{"compound": "trigonal GaAl₂As₂Bi", "space_group": "P3m1", "system": "same cell size and shape as GaAl₂As₂Sb", "method": "PBEsol+D3(BJ)", "density of electronic states g(E) within roughly 0.2 eV on either side of the Fermi level [states/eV per atom]": 0.040}
{"compound": "monoclinic NiPt₂CoGe₄", "space_group": "Pm", "method": "MS2", "density of electronic states g(E) within roughly 0.2 eV on either side of the Fermi level [states/eV per atom]": 0.365}
{"compound": "rhombohedral AlMg", "space_group": "R-3m", "system": "-1% [1-100] uniaxial strain", "method": "DFT (PBEsol)", "density of electronic states g(E) within roughly 0.2 eV on either side of the Fermi level [states/eV per atom]": 0.421, "average band velocity magnitude at E_F [10⁵ m/s]": 11.51, "energy relative to the unstrained structure [meV/atom]": 0.389, "σ (uniaxial, tension positive) [GPa]": -0.701}
{"compound": "orthorhombic ReVHf", "space_group": "Imma", "system": "+3% shear deformation between [001] and [100]", "method": "DFT (PBE)", "density of electronic states g(E) within roughly 0.2 eV on either side of the Fermi level [states/eV per atom]": 0.501}
{"compound": "rhombohedral AsGaSe₂Te", "space_group": "R3m", "method": "rev-vdW-DF2", "density of electronic states g(E) within roughly 0.2 eV on either side of the Fermi level [states/eV per atom]": 0.171}
{"compound": "beta-SrSi2", "space_group": "I41/amd", "system": "+3% biaxial strain in the (110) plane", "method": "rSCAN", "density of electronic states g(E) within roughly 0.2 eV on either side of the Fermi level [states/eV per atom]": 0.315}
{"compound": "trigonal SnNbS₂Se₂", "space_group": "P3m1", "method": "rev-vdW-DF2", "density of electronic states g(E) within roughly 0.2 eV on either side of the Fermi level [states/eV per atom]": 0.403}
{"compound": "rhombohedral VAgTe₂", "space_group": "R-3m", "method": "LDA (VWN)", "remark": "not the ground state", "density of electronic states g(E) within roughly 0.2 eV on either side of the Fermi level [states/eV per atom]": 0.949, "average band velocity magnitude at E_F [10⁵ m/s]": 1.691, "spin polarization near the Fermi level [%]": 84.71, "maximum site-projected spin moment [μ_B]": 1.962}
{"compound": "TaNb", "space_group": "P4/nmm", "system": "-1% biaxial strain in the (001) plane", "method": "DFT (PBEsol)", "density of electronic states g(E) within roughly 0.2 eV on either side of the Fermi level [states/eV per atom]": 1.452}
{"compound": "orthorhombic NiIrGeSi", "space_group": "Pmc2₁", "method": "DFT (r2SCAN)", "density of electronic states g(E) within roughly 0.2 eV on either side of the Fermi level [states/eV per atom]": 0.305}
{"compound": "ZrHfNbN3", "space_group": "Imm2", "method": "DFT (PBE)", "density of electronic states g(E) within roughly 0.2 eV on either side of the Fermi level [states/eV per atom]": 0.319}
{"compound": "tetragonal Sn₃CdO₄", "space_group": "P4mm", "method": "PBE+D2", "density of electronic states g(E) within roughly 0.2 eV on either side of the Fermi level [states/eV per atom]": 0.067}